First-principles data

Formula, Case, Method, Remark, Result
the aqueous cleavage of the Zr-O bond of ZrF3-OZr(OH)3 (a cluster model of ZrO2) by HF with H3O⁺, "3 further explicit waters, etchant at 1 mol/L, its parts already together, an alternative to the lowest path found, a path on which the metal first binds the new group", ωB97M-V/SMD//B3LYP-D4, "this method missed its lab check; the metal has fewer neighbors than in many solids, so may react far more easily than its film; the metal may hold too few waters; ωB97M-V's barriers on metals are below measured ones; forms with a further bridge, which can be much lower, were left out", activation free energy at 25 °C (largest rise from the reactants or any earlier minimum) 40.7 kJ/mol
"rupture of the boron–oxygen bond of B(OH)₂–OSi(OH)₃, a molecular model of borosilicate glass, through H₃O⁺-mediated acid hydrolysis in water", "6 additional explicit water molecules, 1 M etchant, associative pathway, not the lowest path found", r²SCAN-D4/SMD//B3LYP-D4, "this method missed its lab check; probably too high, as the hydronium must stay beside the bond", activation free energy at 25 °C (largest rise from the reactants or any earlier minimum) 44.9 kJ/mol
"HF-mediated aqueous cleavage of the Si-O bond of SiF-O at one corner of the Si₆O₉ triangular-prism cluster, on its lateral edge, with H at the remaining corners (SiO₂ model)", "3 additional explicit water molecules, 1 M etchant, associative pathway, not the lowest path found", PBE0-D3(BJ)/SMD//B3LYP-D4, this method missed its lab check, activation free energy at 25 °C (largest rise from the reactants or any earlier minimum) 60.4 kJ/mol
"aqueous oxidation of the Si-Ge bond of SiH2-Ge on an edge of a ten-atom cage cut from silicon and capped with H, as on a (100) face, with Si elsewhere (a cluster model of SiGe) by peracetic acid", "etchant conc. 1 M, single-step oxidation, 3 added explicit H₂O", ωB97M-V/C-PCM//B3LYP-D4, this method missed its lab check; a structure keeps a stray imaginary mode; ωB97M-V's barriers for Ge and SiGe are far above those from measured etch rates, activation free energy at 25 °C (largest rise from the reactants or any earlier minimum) 134.2 kJ/mol; lg(k/s⁻¹) per bond from Eyring theory at 25 °C and c(etchant) = 1 mol/L -10.7
"aqueous oxidation of the Si-H bond of SiH-H on an edge of a ten-atom cage cut from silicon and capped with H, as on a (100) face (a cluster model of silicon) by H2SO5", "+3 explicit H2O, [preassociated etchant] = 1 M, one-step oxidation", r²SCAN-D4/SMD//B3LYP-D4, "this method missed its lab check; B3LYP-D4 and ωB97M-V disagree, so the saddle may be misplaced", activation free energy at 25 °C (largest rise from the reactants or any earlier minimum) 76.2 kJ/mol; lg(k/s⁻¹) per bond from Eyring theory at 25 °C and c(preassociated etchant) = 1 mol/L -0.6
neutral hydrolysis of the Hf–N bond of Hf(OH)₃-NH₂ (a model cluster for the oxidized hafnium nitride surface) in water, "neat H₂O, hydrolytic route, 3 added explicit H₂O", LC-ωPBE-D3(BJ)/SMD//B3LYP-D4, "this method missed its lab check; the metal has fewer neighbors than in many solids, so may react far more easily than its film; the metal may hold too few waters; ωB97M-V's barriers on metals are below measured ones", activation free energy at 25 °C (largest rise from the reactants or any earlier minimum) 53.1 kJ/mol; log10 of the per-bond transition state theory rate in s⁻¹ at 25 °C in pure H2O 3.5
"H₂O₂-driven aqueous oxidation of the Si-C bond of the cluster Si(OH)₂F-CH₂SiH₃, modelling SiC or SiCO", "3 extra explicit H2O, [etchant] = 1 M, multistep oxidation pathway", r²SCAN-D4/SMD//B3LYP-D4, this method missed its lab check, activation free energy at 25 °C (largest rise from the reactants or any earlier minimum) 90.6 kJ/mol; lg(k/s⁻¹) per bond from Eyring theory at 25 °C and c(etchant) = 1 mol/L -3.1
oxidation of the Si-Si bond in the silicon cluster model Si(SiH₃)₂F-SiH₃ by aqueous H₂O₂/HF, "+3 explicit H2O, [preassociated etchant] = 1 M, stepwise oxidation", r²SCAN-D4/SMD//B3LYP-D4, this method missed its lab check, activation free energy at 25 °C (largest rise from the reactants or any earlier minimum) 54.3 kJ/mol; lg(k/s⁻¹) per bond from Eyring theory at 25 °C and c(preassociated etchant) = 1 mol/L 3.3
Si-C bond scission of Si(OH)₃-CF₃ by water in aqueous solution (cluster model of an as-made or plasma-exposed low-k film), "3 additional explicit water molecules, pure water, associative pathway, not the lowest one found", LC-ωPBE-D3(BJ)/SMD//B3LYP-D4, this method missed its lab check, activation free energy at 25 °C (largest rise from the reactants or any earlier minimum) 106.5 kJ/mol
oxidation of the Si-Si bond of Si(SiH₃)₂(OH)-SiH₃ (Si cluster model) by H₂O₂(aq) with H₃O⁺(aq), "+3 explicit H2O, [etchant] = 1 mol/L, preassociated, alternative to the lowest path, stepwise oxidation", r²SCAN-D4/SMD//B3LYP-D4, this method missed its lab check, activation free energy at 25 °C (largest rise from the reactants or any earlier minimum) 107.2 kJ/mol
the aqueous cleavage of the B-O bond of BF2-OSi(OH)3 (a cluster model of borosilicate glass) by two HF, "3 further explicit waters, etchant at 1 mol/L, its parts already together, associative path", PBE0-D3(BJ)/SMD//B3LYP-D4, "this method missed its lab check; rough, as its top isn't a saddle", activation free energy at 25 °C (largest rise from the reactants or any earlier minimum) 80.8 kJ/mol; lg(k/s⁻¹) per bond from Eyring theory at 25 °C and c(preassociated etchant) = 1 mol/L -1.4
"the aqueous oxidation of the Ge-Si bond of Ge(OH)-Si at a corner of a ten-atom cage cut from silicon and capped with H, as on a (111) face, with Si elsewhere (a cluster model of SiGe) by HO2⁻", "3 further explicit waters, etchant at 1 mol/L, multistep oxidation", LC-ωPBE-D3(BJ)/SMD//B3LYP-D4, this method missed its lab check; ωB97M-V's barriers for Ge and SiGe are far above those from measured etch rates, activation free energy at 25 °C (largest rise from the reactants or any earlier minimum) 62.1 kJ/mol; lg(k/s⁻¹) per bond from Eyring theory at 25 °C and c(etchant) = 1 mol/L 1.9
"TaO(OH)₂–OTaO(OH)₂ + H2O (aqueous Ta–O cleavage, Ta₂O₅ cluster model)", "neat H₂O, hydrolytic route, 6 added explicit H₂O", r²SCAN-D4/SMD//B3LYP-D4, "this method missed its lab check; the metal has fewer neighbors than in many solids, so may react far more easily than its film; the metal may hold too few waters; ωB97M-V's barriers on metals are below measured ones; forms with a further bridge, which can be much lower, were left out", activation free energy at 25 °C (largest rise from the reactants or any earlier minimum) 66.3 kJ/mol; log10 of the per-bond transition state theory rate in s⁻¹ at 25 °C in pure H2O 1.2
cleavage of the Si–O bond by HF in water for the SiF₃-OSi(OH)₃ cluster model of SiO₂, "6 extra explicit H2O, [etchant] = 1 M, associative pathway", ωB97M-V/C-PCM//B3LYP-D4, this method missed its lab check, activation free energy at 25 °C (largest rise from the reactants or any earlier minimum) 36.4 kJ/mol; lg(k/s⁻¹) per bond from Eyring theory at 25 °C and c(etchant) = 1 mol/L 6.4
rupture of the Si–N linkage upon HF₂⁻ attack on Si(OH)₃–NHSi(NH₂)₃ (a molecular model of silicon nitride) in aqueous media, "3 extra explicit H2O, [etchant] = 1 M, associative pathway", PBE0-D3(BJ)/SMD//B3LYP-D4, this method missed its lab check; ωB97M-V's Si-N barriers are far below those from measured etch rates, activation free energy at 25 °C (largest rise from the reactants or any earlier minimum) 66.1 kJ/mol; lg(k/s⁻¹) per bond from Eyring theory at 25 °C and c(etchant) = 1 mol/L 1.2
acid hydrolysis of the Si–N bond of Si(NH₂)₂-NH in the Si(NH₂)₂NH(SiH₂NH)₃ ring (silicon nitride cluster model) with H₃O⁺ in aqueous solution, "+3 explicit H2O, 1 M etchant, associative route, 2nd alternative to the lowest route found", LC-ωPBE-D3(BJ)/SMD//B3LYP-D4, this method missed its lab check; ωB97M-V's Si-N barriers are far below those from measured etch rates, activation free energy at 25 °C (largest rise from the reactants or any earlier minimum) 65.7 kJ/mol
wet-etch step in which aqueous NH₂O⁻ cleaves GeH₃-H at the Ge-H bond, "1 M etchant, +3 explicit H2O, direct reaction, no adduct formed", r²SCAN-D4/SMD//B3LYP-D4, this method missed its lab check; a lower path may exist; ωB97M-V's barriers for Ge and SiGe are far above those from measured etch rates, activation free energy at 25 °C (largest rise from the reactants or any earlier minimum) 122.6 kJ/mol; lg(k/s⁻¹) per bond from Eyring theory at 25 °C and c(etchant) = 1 mol/L -8.7
F⁻-induced Ge-Ge bond breaking in Ge(OH)₂F-GeH₃ (a germanium cluster model) in water, "3 extra explicit H2O, [etchant] = 1 M, associative pathway", LC-ωPBE-D3(BJ)/SMD//B3LYP-D4, "this method missed its lab check; B3LYP-D4 and ωB97M-V disagree, so the saddle may be misplaced; a lower path may exist; ωB97M-V's barriers for Ge and SiGe are far above those from measured etch rates", activation free energy at 25 °C (largest rise from the reactants or any earlier minimum) 164.6 kJ/mol; lg(k/s⁻¹) per bond from Eyring theory at 25 °C and c(etchant) = 1 mol/L -16.0
aqueous Si–N bond cleavage in Si(NH₂)₂F-NHSiH₃ (Si3N4 cluster model) by H2O with the assistance of H₃PO₄, "3 additional explicit water molecules, 1 M etchant, associative pathway, not the lowest path found", LC-ωPBE-D3(BJ)/SMD//B3LYP-D4, this method missed its lab check; ωB97M-V's Si-N barriers are far below those from measured etch rates, activation free energy at 25 °C (largest rise from the reactants or any earlier minimum) 66.5 kJ/mol
aqueous oxidation of the Si-P bond of SiH2(OH)-PH2 (a cluster model of phosphorus-doped silicon) by H2O2 with F⁻, "+3 explicit H2O, [etchant] = 1 mol/L, preassociated, alternative to the lowest path, stepwise oxidation", r²SCAN-D4/SMD//B3LYP-D4, this method missed its lab check, activation free energy at 25 °C (largest rise from the reactants or any earlier minimum) 39.7 kJ/mol
the aqueous cleavage of the Si-C bond of Si(OH)2F-CH3 (a cluster model of a low-k organosilicate) by H3PO4, "3 further explicit waters, etchant at 1 mol/L, associative path", LC-ωPBE-D3(BJ)/SMD//B3LYP-D4, this method missed its lab check, activation free energy at 25 °C (largest rise from the reactants or any earlier minimum) 164.7 kJ/mol; lg(k/s⁻¹) per bond from Eyring theory at 25 °C and c(etchant) = 1 mol/L -16.1
aqueous HF–H₃O⁺ etching of the Si-O bond of SiF₂-O in the ring cluster SiF₂O(SiH₂O) (model of strained SiO₂), "associative reaction path, 1 M etchant as a preformed complex, 3 added explicit waters", DLPNO-CCSD(T)/CBS//B3LYP-D4 plus ωB97M-V/SMD solvation, "this method missed its lab check; rough, as its top isn't a saddle", activation free energy at 25 °C (largest rise from the reactants or any earlier minimum) 38.8 kJ/mol; lg(k/s⁻¹) per bond from Eyring theory at 25 °C and c(preassociated etchant) = 1 mol/L 6.0
cleavage of the Si–Ge bond by HF in water for the SiH₂(GeH₃)-GeH₃ cluster model of SiGe, "microsolvated with 1 extra H2O, 1 mol·L⁻¹ etchant, associative (via adduct)", ωB97M-V/C-PCM//B3LYP-D4, this method missed its lab check; ωB97M-V's barriers for Ge and SiGe are far above those from measured etch rates, activation free energy at 25 °C (largest rise from the reactants or any earlier minimum) 161.7 kJ/mol; lg(k/s⁻¹) per bond from Eyring theory at 25 °C and c(etchant) = 1 mol/L -15.5
aqueous cleavage of the Si-O bond of Si(OH)₃-OC(O)CH₃ (a cluster model of deposited SiO₂) by HF, "3 extra explicit H2O, [etchant] = 1 M, associative pathway", ωB97M-V/C-PCM//B3LYP-D4, this method missed its lab check, activation free energy at 25 °C (largest rise from the reactants or any earlier minimum) 47.6 kJ/mol; lg(k/s⁻¹) per bond from Eyring theory at 25 °C and c(etchant) = 1 mol/L 4.5